DFT results

Crystal, Symmetry, System, Method, Remark, Result
A15 Mo3Ga, Pm-3n, "biaxial ε∥ = -2%, (001) plane", DFT (LDA), -, density of states within about 0.2 eV of the Fermi energy 0.445 states/eV per atom
hcp Y, P63/mmc, at 4 GPa, DFT (PBE), -, density of states within about 0.2 eV of the Fermi energy 1.915 states/eV per atom; mean carrier speed at the Fermi energy 2.601 10⁵ m/s; ħω_p (directional average) 4.317 eV; intraband plasma energy for polarisation parallel to the basal plane 3.643 eV; c-axis Drude plasma frequency 5.418 eV; orientation-averaged ρλ product 9.238 10⁻¹⁶ Ω m²
GeHfCSn, P3m1, -, DFT (PBE), -, density of states within about 0.2 eV of the Fermi energy 0.489 states/eV per atom; mean carrier speed at the Fermi energy 3.654 10⁵ m/s
CoZnAsBr, R3m, "biaxial ε∥ = +1.2%, (0001) plane", DFT (PBEsol), -, "density of states within about 0.2 eV of the Fermi energy 0.388 states/eV per atom; mean carrier speed at the Fermi energy 3.744 10⁵ m/s; strain energy per atom 1.208 meV per atom; average in-plane normal stress (+ tensile, − compressive) 0.911 GPa"
Mo3Ir, Pm-3n, "biaxial ε∥ = +1.2%, (001) plane", DFT (PBE), -, density of states within about 0.2 eV of the Fermi energy 1.204 states/eV per atom
RhHgPb4, I422, -, DFT (PBEsol), -, density of states within about 0.2 eV of the Fermi energy 0.564 states/eV per atom
KIrIn, F-43m, -, PW91, -, density of states within about 0.2 eV of the Fermi energy 0.805 states/eV per atom; mean carrier speed at the Fermi energy 3.101 10⁵ m/s
Ti4CN3, Pmmm, -, r2SCAN+rVV10, -, density of states within about 0.2 eV of the Fermi energy 0.380 states/eV per atom
ZrNbF6, Fm-3m, "+3% biaxial strain in the (001) plane, other dimensions held", PW91, -, density of states within about 0.2 eV of the Fermi energy 1.116 states/eV per atom
Co3Ga2Sn2, Cm, -, DFT (PBE), -, density of states within about 0.2 eV of the Fermi energy 0.890 states/eV per atom; spin polarisation in the vicinity of the Fermi level -36.47 %; maximum site-projected spin moment 0.996 μB
MnFe3, C2/m, -, DFT (PBE), doubtful, density of states within about 0.2 eV of the Fermi energy 1.345 states/eV per atom; mean carrier speed at the Fermi energy 2.478 10⁵ m/s; spin polarisation in the vicinity of the Fermi level 11.42 %; maximum site-projected spin moment 1.858 μB
ReCoCuPb, F-43m, at the lattice parameters of MnCoCuPb, WC, -, density of states within about 0.2 eV of the Fermi energy 0.899 states/eV per atom; mean carrier speed at the Fermi energy 2.420 10⁵ m/s; spin polarisation in the vicinity of the Fermi level -7.74 %; maximum site-projected spin moment 1.173 μB